First-principles data

Within PBE0-D3(BJ), the gas-phase reaction InF3(NH3) → InF3 + NH3 (remark: this method missed its lab check) is found to have a bond-breaking enthalpy at 298 K of 137.0 kJ mol⁻¹ and a reaction entropy at 298 K and 1 bar of 129 J/(mol K).
Within ωB97M-V//ωB97X-D3(BJ), the gas-phase dissociation Se(NMe2)2⁻ → Se(NMe2)⁻ + NMe2 (remark: not checked against measurements; the ion is at best metastable) is found to have a dissociation energy D_0 of 0.30 eV.
A Zn atom (neighbours O at 1.91, 1.99 and 2.03 Å; H at 1.69 Å; nearest metal In at 3.05 Å; 1.69 Å from the defect) at an O vacancy holding two H (charge +2; as one H on metal and a hydroxyl; the missing O was bonded to 1 In, 1 Ga and 2 Zn; nearest metals Ga at 1.8 Å, Zn at 2.1 Å, In at 2.3 Å, Zn at 2.5 Å and Zn at 3.3 Å) in non-crystalline InGaZnO4 formed by cooling at 270 kelvin per picosecond was studied in r²SCAN ΔSCF (remark: not checked against measurements; a learned potential made the glass; without the cell's charged background, about 0.2 eV higher per unit of positive charge), where its ΔE_B(Zn 2p) with respect to the pristine-film Zn average equals 0.31 eV.
Within r²SCAN on HSE06 geometries, a B vacancy defect in hexagonal boron nitride (at the measured lattice, charge -2, spin 1/2, about Cs symmetry, nucleus: B with 3 N at 1.39 to 1.47 Å, 1.39 Å from the atom with the most spin, mean of 2 alike) is found to have a C_Q(¹¹B) of 3.60 MHz and a net spin within the atom's Voronoi cell of -0.006 electrons.
the cleavage of the Si–O bond in Si(OH)3-OH by aqueous HF (1 M etchant, 2 more waters treated explicitly, associative channel) was studied in DLPNO-CCSD(T)/CBS//B3LYP-D4 plus ωB97M-V/SMD solvation (remark: this method missed its lab check), where its complexation free energy at 25 °C (reactant complex minus separated reactants) equals 27.0 kJ mol⁻¹, its relative Gibbs free energy of TS1 (Si-F bond forming and 2 H transfers, 25 °C, separated reactants set to zero) equals 75.4 kJ mol⁻¹, its free energy of intermediate 1 (adduct) at 25 °C with respect to the separated reactants equals 61.9 kJ mol⁻¹, its ΔG of the second intermediate vs. separated reactants (adduct, 25 °C) equals 25.5 kJ mol⁻¹, its Gibbs free energy of TS3 (Si-O bond cleavage) relative to the separated reactants at 25 °C equals 26.0 kJ mol⁻¹ and its product-complex free energy at 25 °C, referenced to the free reactants equals -5.6 kJ mol⁻¹.
gaseous Ti(SiCl3)Cl3⁻ (doublet, anion of: trichloro(trichlorosilyl)titanium) was studied in ωB97X-D3(BJ), where its zero-point vibrational energy equals 0.252 eV, its minimum harmonic frequency ω_min equals 7 cm⁻¹ and its ω_max (harmonic) equals 544 cm⁻¹.
Within r2SCAN, alpha-calcium (remark: not checked against measurements) is found to have a G/A (ballistic) across (001) of 0.618 ×10¹⁵ S/m², a G/A (ballistic) across (110) of 0.582 ×10¹⁵ S/m², a G/A (ballistic) across (111) of 0.576 ×10¹⁵ S/m² and an orientation-averaged ballistic conductance per unit area of 0.590 ×10¹⁵ S/m².
the Σ17 [1-10] symmetric tilt grain boundary on the (334) plane of rocksalt MgO was studied in r2SCAN (remark: not checked against measurements), where its E_GB equals 2.310 J/m² and its volume expansion per unit grain boundary area equals 0.40 Å.